Rh7In (Fm-3m, cubic); r²SCAN+SOC; DOS within ~0.2 eV of E_F: 1.017 states/eV per atom
RuRhAl4 (Cmmm, orthorhombic); PBEsol; DOS within ~0.2 eV of E_F: 0.525 states/eV per atom
Ag2CuInS4 (I-42m), -0.8% biaxial strain in the (001) plane; r²SCAN-L (remark: doubtful: the average over energy may be far from the value at the Fermi level itself, and can even change the other way); DOS within ~0.2 eV of E_F: 0.723 states/eV per atom
TiPt8 (I4/mmm), -1% uniaxial strain along [001]; PBEsol; DOS within ~0.2 eV of E_F: 0.908 states/eV per atom; energy difference ΔE with respect to the unstrained lattice: 0.858 meV atom⁻¹; stress along the uniaxial loading direction (positive for tension): -1.815 GPa
TiWMoCo (Imm2, orthorhombic); HSE06 (remark: doubtful: the cells may be in different spin or electronic states, so their differences needn't come from the stated change); DOS within ~0.2 eV of E_F: 0.564 states/eV per atom
Nb2WCo4Pt (Pmmm, orthorhombic); HSE06; DOS within ~0.2 eV of E_F: 0.303 states/eV per atom
Ca5Ga4Sn (P4/mmm, tetragonal); HSE06; DOS within ~0.2 eV of E_F: 0.342 states/eV per atom
Ti3Nb3C4 (P3m1, trigonal), at the lattice parameters of Ti3Cr3C4; r2SCAN; DOS within ~0.2 eV of E_F: 0.486 states/eV per atom